First-principles data

A-La2O3, substitutional Sc impurity at the La site, charge +1, spin 1/2, about Cs symmetry, nucleus: La with 7 O at 2.30 to 2.74 Å, 2.74 Å from the atom with the most spin
functional: hybrid DFT (HSE06)
remark: the isotropic part lacks core polarization
¹³⁹La Fermi contact hyperfine coupling: -13.8 MHz
anisotropic HF constant b of ¹³⁹La (defined by A∥ = a + 2b): 19.7 MHz